First-principles data

* orthorhombic Y2GaTe in Cmcm: r2SCAN meta-GGA lattice constant a 4.367 Å, lattice constant b 23.29 Å, lattice constant c 4.172 Å, density 5.872 g/cm³, mean distance to the nearest neighbour 2.969 Å, shortest distance between two atoms 2.715 Å
* TaRhNi2 in Amm2: r2SCAN meta-GGA lattice constant a 4.243 Å, lattice constant b 5.352 Å, lattice constant c 9.078 Å
* tetragonal PtCu3 in I4/mmm: r2SCAN meta-GGA lattice constant a 3.729 Å, lattice constant c 7.209 Å
* tetragonal Zn3P2: HSE06 hybrid DFT lattice constant a 8.099 Å, lattice constant c 11.41 Å; vs experiment: a = 8.097, c = 11.45 Å (tetragonal)
* rhombohedral Ca3PtZn8 in R-3m: r2SCAN meta-GGA lattice constant a 5.380 Å, lattice constant c 25.85 Å
* monoclinic Au4In5Sn3 in Cm, Ga dopant on an In site (Ga_{In}) (site 3 of 5), 1 of 15 replaced: r2SCAN meta-GGA lattice constant a 8.070 Å, lattice constant b 4.669 Å, lattice constant c 15.55 Å, mean distance from the doped site to its 4 nearest neighbours 2.758 Å, change in volume per atom -0.811 %
* Ba7Ca in Fm-3m, Hf substituting for Ca, 1 in 4: r2SCAN meta-GGA lattice constant a 12.47 Å, mean distance from the doped site to its 12 nearest neighbours 4.178 Å, change in volume per atom -4.582 %
* ScRh2Si2 in I4/mmm: r2SCAN meta-GGA lattice constant a 3.972 Å, lattice constant c 9.770 Å
* cubic Nb6RhAu in Pm-3, Pt dopant on an Au site (Pt_{Au}), 1 of 4 replaced: r2SCAN meta-GGA lattice constant a 5.177 Å, mean distance from the doped site to its 12 nearest neighbours 2.886 Å, change in volume per atom -0.313 %
* In3Au3PdSn2 in P3m1: r2SCAN meta-GGA lattice constant a 4.560 Å, lattice constant c 11.69 Å
* ZrS2I2 in C2/m: HSE06+D3 lattice constant a 7.283 Å, lattice constant b 12.36 Å, lattice constant c 7.623 Å, density 4.201 g/cm³, mean distance to the nearest neighbour 2.508 Å, β of the conventional cell 109.5 °
* rhombohedral CaIn2SnO6 in R3: r2SCAN meta-GGA lattice constant a 5.543 Å, lattice constant c 14.77 Å
* orthorhombic SrCu2O3 in Cmmm, Ag dopant on a Cu site (Ag_{Cu}), 1 of 12 replaced: r2SCAN meta-GGA lattice constant a 3.969 Å, lattice constant b 11.54 Å, lattice constant c 3.501 Å, mean distance from the doped site to its 4 nearest neighbours 2.106 Å, change in volume per atom 1.340 %
* ilmenite-type ZnSnO3 in R-3, Ti dopant on a Sn site (Ti_{Sn}), 1 of 8 replaced: r2SCAN meta-GGA lattice constant a 5.273 Å, lattice constant c 14.04 Å, mean distance from the doped site to its 6 nearest neighbours 1.993 Å, change in volume per atom -1.102 %
* LaZn2Ga in Pmma: r2SCAN meta-GGA lattice constant a 5.360 Å, lattice constant b 4.122 Å, lattice constant c 7.379 Å, density 6.913 g/cm³, mean distance to the nearest neighbour 2.721 Å, mean distance from Ga to its 4 nearest neighbours 2.649 Å
* monoclinic RhNi5Cu6 in P2/m, Fe dopant on a Ni site (Fe_{Ni}) (next to 8 Cu and 4 Ni), 1 of 10 replaced: r2SCAN meta-GGA lattice constant a 4.395 Å, lattice constant b 5.018 Å, lattice constant c 6.179 Å, mean distance from the doped site to its 12 nearest neighbours 2.518 Å, change in volume per atom 0.630 %
* hexagonal Fe3Sn in P63/mmc, Co dopant on a Fe site (Co_{Fe}), 1 of 18 replaced: DFT (PBEsol) lattice constant a 5.342 Å, lattice constant c 4.252 Å, mean distance from the doped site to its 12 nearest neighbours 2.634 Å, change in volume per atom -0.226 %
* cubic BaPdGa in P213: r2SCAN meta-GGA lattice constant a 6.892 Å, density 6.359 g/cm³, mean distance to the nearest neighbour 2.687 Å, shortest distance between two atoms 2.481 Å
* TiMo3Se2Te6 in P3m1, Sb substituting for Mo (site 2 of 3), 16.7% Sb: r²SCAN+rVV10 lattice constant a 3.559 Å, lattice constant c 27.89 Å, mean distance from the doped site to its 6 nearest neighbours 3.014 Å, change in volume per atom 2.269 %
* triclinic ordered SrHf0.75Zr0.25O3 in P-1, As dopant on an O site (As_{O}) (site 6 of 6), 1 of 24 replaced: HSE06 hybrid DFT lattice constant a 5.786 Å, lattice constant b 5.787 Å, lattice constant c 8.527 Å, mean distance from the doped site to its 2 nearest neighbours 2.525 Å, change in volume per atom 4.331 %
* D022 VPd3 in I4/mmm, In dopant on a Pd site (In_{Pd}) (site 2 of 2), 1 of 24 replaced: r2SCAN meta-GGA lattice constant a 3.856 Å, lattice constant c 7.895 Å, mean distance from the doped site to its 12 nearest neighbours 2.794 Å, change in volume per atom 1.646 %
* anti-NiAs-type NbN, Pt dopant on a Nb site (Pt_{Nb}), 1 of 18 replaced: r2SCAN meta-GGA lattice constant a 2.981 Å, lattice constant c 5.579 Å, mean distance from the doped site to its 6 nearest neighbours 2.380 Å, change in volume per atom 0.734 %
* rhombohedral Co2PdNi5 in R3m: DFT (PBEsol) lattice constant a 2.510 Å, lattice constant c 48.56 Å, density 9.733 g/cm³, mean distance to the nearest neighbour 2.443 Å, shortest distance between two atoms 2.411 Å
* tetragonal Ca2PdZn4Si3 in P-4m2, Sr dopant on a Ca site (Sr_{Ca}), 1 of 8 replaced: r2SCAN meta-GGA lattice constant a 4.099 Å, lattice constant c 10.66 Å, mean distance from the doped site to its 16 nearest neighbours 3.280 Å, change in volume per atom 0.999 %